We ran r2SCAN+rVV10 on MgPSeS$_{2}$ (space group C2/m, No. 12) and found that its a-axis electron effective mass is 0.41 m₀, its electron effective mass along b is 0.49 m₀ and its effective electron mass along c* is 4.2 m₀.

When Rb$_{2}$SrCeO$_{4}$ (space group P2/m, No. 10) is calculated with r2SCAN meta-GGA, the electron effective mass along b is 14 m₀.

We ran r2SCAN meta-GGA on K$_{2}$HgCdF$_{6}$ (space group P2$_{1}$/c, No. 14) and found that its electron effective mass along b is 0.53 m₀, its effective mass of electrons at an angle of 4° to the normal of the ab plane is 0.54 m₀ and its electron effective mass m$_{e}$* at 4° from a is 0.55 m₀.

When BaRuIrO$_{6}$ (space group P312, No. 149) is calculated with r2SCAN meta-GGA, the electron mass m* in the basal (ab) plane is 1.5 m₀ and the electron effective mass along the c axis is 30 m₀.

When potassium heptafluoroprotactinate(V) (space group C2/c, No. 15) is calculated with r2SCAN meta-GGA, the electron effective mass along the c axis is 22 m₀.

When ScTi$_{2}$O$_{5}$ (space group Cc, No. 9) is calculated with r2SCAN+U, the conduction-band effective mass 7° off the bc-plane normal is 5.0 m₀, the electron effective mass at 7° from the c axis is 6.5 m₀ and the electron effective mass along b is 7.6 m₀.

We ran r2SCAN+U+rVV10 on FeBAs$_{2}$O$_{6}$ (space group C2/c, No. 15) and found that its electron effective mass at 3° from the c axis is 10 m₀ and its electron effective mass along b is 27 m₀.

We ran r2SCAN meta-GGA on Y2(SO4)3 (space group C2/c) and found that its conduction-band effective mass 27° off the bc-plane normal is 4.8 m₀, its electron effective mass at 27° from the c axis is 5.6 m₀ and its electron effective mass along b is 9.9 m₀.

When LiBaTaS$_{4}$ (space group P2$_{1}$/m, No. 11) is calculated with r2SCAN+rVV10, the electron effective mass along b is 0.70 m₀, the electron effective mass at 3° from the c axis is 1.2 m₀ and the conduction-band effective mass 3° off the bc-plane normal is 4.3 m₀.

We ran r2SCAN+U on Na$_{2}$MoF$_{6}$ (space group P4$_{2}$/mnm, No. 136) and found that its electron mass m* in the basal (ab) plane is 17 m₀.

When Rb$_{2}$NaHgF$_{6}$ (space group I4/mmm, No. 139) is calculated with r2SCAN meta-GGA, the electron mass m* in the basal (ab) plane is 2.3 m₀ and the electron effective mass along the c axis is 2.3 m₀.

When K$_{6}$OCl$_{4}$ (space group R-3c, No. 167) is calculated with r2SCAN+rVV10, the electron mass m* in the basal (ab) plane is 0.47 m₀ and the electron effective mass along the c axis is 0.49 m₀.

When TlTiSnCl$_{6}$ (space group C2/c, No. 15) is calculated with r2SCAN+U+rVV10, the electron effective mass m$_{e}$* at 20° from a is 6.0 m₀, the m$_{e}$* (9° from [101]) is 16 m₀ and the electron effective mass along b is 48 m₀.

We ran r2SCAN+rVV10 on NH$_{4}$Be(NH$_{3}$)F$_{3}$·NH$_{3}$ (space group P2$_{1}$2$_{1}$2$_{1}$, No. 19) and found that its a-axis electron effective mass is 0.56 m₀, its electron effective mass along the c axis is 0.56 m₀ and its electron effective mass along b is 0.59 m₀.

When C$_{7}$H$_{12}$AgBrN$_{2}$O$_{7}$S (space group P-1, No. 2) is calculated with r2SCAN+rVV10, the a-axis electron effective mass is 2.0 m₀.

When Sr6AsN2I3 (space group C2/m) is calculated with r2SCAN+rVV10, the m$_{e}$* (13° from [10−1]) is 0.51 m₀, the m$_{e}$* (6° from [101]) is 0.57 m₀ and the electron effective mass along b is 0.62 m₀.